DFT results

Formula & Symmetry & System & Functional & Remark & Result \\
\hline
Zr at the Σ5 (001) twist boundary in face-centred cubic Cu & - & 0.64 nm² per solute atom & RPBE & the same calculation in r2SCAN missed its lab check & energy change on moving the solute from a substitutional site in bulk Cu to the most stable segregation site -0.71 eV \\
neutral Sn atom interacting with a neutral Re atom in vacuum & - & lowest state found, head-on (180° c.m. scattering), c.m. energies & scalar-relativistic Hartree-Fock & not checked against measurements & minimum internuclear distance at a collision energy of 300 eV 0.995 angstrom; minimum internuclear distance at a collision energy of 1000 eV 0.746 angstrom; minimum internuclear distance at a collision energy of 3000 eV 0.549 angstrom \\
the reaction AlH(CH3)F* → Al(CH3)F* + H* on Al-terminated γ-TiAl(110) & - & - & rev-vdW-DF2 & this method puts whole depositions too far uphill & energy change of the surface reaction, each species adsorbed on its own -0.47 eV \\
GaInO4Zn & P2/m, monoclinic & point defect Rh_Ga, no cation disorder, net spin moment per supercell 0 μB in charge state +2 and 1 μB in charge state +1 & HISS & this method missed its lab check & (2+/+) double donor level above the valence band 0.85 eV; (2+/+) double donor level below the conduction band 3.19 eV \\
a-SiO2 (OH coverage 4.1 nm⁻²) after O-H(surf) + Ru(PhEt)(Et-chd)(g) → O-Ru(PhEt)(Et-chd·H)(surf) & - & reaction Ru(PhEt)(Et-chd·H)* + H2 → RuH(PhEt)* + Et-chd·H2, 10 Pa gas pressure, 1.45 nm² cell & transition-state theory on r²SCAN+rVV10 & not checked against measurements; a higher saddle may lie on the way; a lower path may exist; one patch of a glass that a learned potential made; the precursor's own reaction is doubtful; the slab has a lower form & Arrhenius activation energy referenced to the adsorbed state at 250 °C 0.72 eV; log10(ν / s⁻¹) of the reaction out of the adsorbed state at 250 °C 11.6; log10 of the first-order rate constant for reaction of the adsorbed species, in s⁻¹, at 250 °C 4.6; common logarithm of the rate coefficient for the reverse process (per second) at 250 °C 2.7; log10 of the probability of reaction per gas-surface collision at 250 °C -8.7 \\
the reaction Ni(CH3N(CH3)CH2CHN(CH3)CH3)* → Ni* + CH3N(CH3)CH2CHN(CH3)CH3* on Al/Ni-terminated NiAl(110) & - & - & rev-vdW-DF2 & this method missed its lab check; the saddle has no imaginary mode on a rigid slab; DFT didn't follow the whole path & reaction barrier measured from the adsorbed reactant 1.23 eV \\
gaseous MoO2(OEt)⁺ & - & singlet, cation of: ethoxodioxomolybdenum & ωB97X-D3(BJ) & - & Hirshfeld atomic charge of Mo 1.33 e; Hirshfeld charge per terminal O on the central Mo atom -0.23 e; Hirshfeld partial charge of the ethoxo group 0.12 e \\
β-Ga2O3 (C2/m) with 4.17% Mo occupancy of the Ga sublattice (N_Mo = 1.6×10²¹ cm⁻³) & - & periodic supercell, dopant charge state q = 0, site next to 6 O, undoped r2SCAN cell parameters, SOC not included & HSE06 on r²SCAN geometries & not checked against measurements & magnetic moment per dopant atom 3 Bohr magnetons; magnetic moment of the molybdenum atom 2.55 Bohr magnetons; magnetization on the sites adjacent to Mo 0.09 Bohr magnetons \\